Crystal & Symmetry & Case & Functional & Workfunction [eV] \\
\hline
Ta8MoGa2Sn & P42/mmc & (116) surface & r2SCAN meta-GGA & 3.99 \\
ScGeO & P4/nmm & (101) surface & DFT (PBEsol) & 4.25 \\
NaInPb2 & P4/mmm & (111) surface & r2SCAN meta-GGA & 3.59 \\
Sr3GeN2 & P4/mbm & (001) surface & r2SCAN meta-GGA & 2.15 \\
palladium cadmium arsenide PdCdAs & I4/mmm & (114) surface & r2SCAN meta-GGA & 4.53 \\
Sn2As & P-3m1 & (02-21) surface & r2SCAN+rVV10 & 4.22 \\
(110)-oriented δ-zirconium dihydride surface & Fm-3m & - & r2SCAN meta-GGA & 3.32 \\
BaPb intermetallic & Cmcm & (010) surface & r2SCAN meta-GGA & 1.92 \\